{"compound": "4H-SiC–a-P0.5Zr0.5O1.37N0.59 interface", "method": "dielectric-dependent PBE0", "remark": "a learned potential made the glass", "calculated electronic band gap of the insulating layer [eV]": 5.40}
{"compound": "amorphous BeO on GaN", "method": "dielectric-dependent PBE0", "remark": "a learned potential made the glass", "calculated electronic band gap of the insulating layer [eV]": 8.34}
{"compound": "4H-SiC–a-Ba0.7Al0.3O1.15 interface", "method": "dielectric-dependent PBE0", "remark": "a learned potential made the glass", "calculated electronic band gap of the insulating layer [eV]": 4.73}
{"compound": "4H-SiC–a-LaO0.91N0.39 interface", "method": "dielectric-dependent PBE0", "remark": "a learned potential made the glass", "calculated electronic band gap of the insulating layer [eV]": 2.80}
{"compound": "amorphous Al0.7Sc0.3O1.5 on 4H-SiC", "method": "dielectric-dependent PBE0", "remark": "a learned potential made the glass", "calculated electronic band gap of the insulating layer [eV]": 6.78}
{"compound": "4H-SiC–a-Hf2La2O7 interface", "method": "dielectric-dependent PBE0", "remark": "a learned potential made the glass", "calculated electronic band gap of the insulating layer [eV]": 5.76}